Calculated properties

We ran r²SCAN on the neutral Te vacancy in In2AlTe4 (I-42m) (28-atom host supercell) and found that its mean outward shift of the defect site's first shell of neighbours is -0.668 Å and its largest shift of a host atom is 0.797 Å.
We ran r²SCAN on a neutral La-on-Mg antisite in MgLaPd (P-62m) (27-atom host supercell) and found that its mean outward shift of the defect site's first shell of neighbours is 0.101 Å and its largest shift of a host atom is 0.173 Å.
We ran r²SCAN on a neutral Hg vacancy in Mg3HgS4 (Cmmm) (32-atom cell) and found that its mean outward shift of the defect site's first shell of neighbours is 0.043 Å and its largest shift of a host atom is 0.086 Å.
We ran r²SCAN on the neutral Ga vacancy in Ba3Ga2Si2 (Immm) (35-atom host supercell) and found that its mean outward shift of the defect site's first shell of neighbours is 0.255 Å and its largest shift of a host atom is 0.258 Å.
When a neutral Mn-on-In antisite in MnCu4In (P63mc) (36-atom host supercell) is calculated with r²SCAN, the mean outward shift of the defect site's first shell of neighbours is -0.036 Å and the largest shift of a host atom is 0.051 Å.
We ran r²SCAN on the neutral S vacancy in ZrPS (C2/m) (30-atom host supercell) and found that its mean outward shift of the defect site's first shell of neighbours is 0.130 Å and its largest shift of a host atom is 0.150 Å.
When a neutral Rh vacancy in LaRuRhAs2 (I-4m2) (25-atom cell) is calculated with r²SCAN, the mean outward shift of the defect site's first shell of neighbours is -0.282 Å and the largest shift of a host atom is 0.283 Å.
When the neutral Sc vacancy in ordered ScTe0.5S0.5 (P63/mmc) (32-atom host supercell) is calculated with r²SCAN, the mean outward shift of the defect site's first shell of neighbours is 0.022 Å and the largest shift of a host atom is 0.071 Å.
We ran r²SCAN on a neutral Al-on-Co antisite (next to 4 Al, 4 Co and 4 Ni) in RhCo6Ni2Al3 (Fmmm) (36-atom cell) and found that its mean outward shift of the defect site's first shell of neighbours is 0.016 Å and its largest shift of a host atom is 0.063 Å.
When the neutral Lu vacancy in LuScZrO5 (Cmc21) (32-atom host supercell) is calculated with r²SCAN, the mean outward shift of the defect site's first shell of neighbours is 0.178 Å and the largest shift of a host atom is 0.321 Å.
When a neutral Sb-on-Pd antisite (site 1 of 3) in ordered SrPd2As1.5Sb0.5 (P-4m2) (30-atom host supercell) is calculated with r²SCAN, the mean outward shift of the defect site's first shell of neighbours is 0.247 Å and the largest shift of a host atom is 0.248 Å.
When the neutral Ta vacancy in Fr2TlTaO4 (Imm2) (32-atom host supercell) is calculated with r²SCAN, the mean outward shift of the defect site's first shell of neighbours is -0.425 Å and the largest shift of a host atom is 1.097 Å.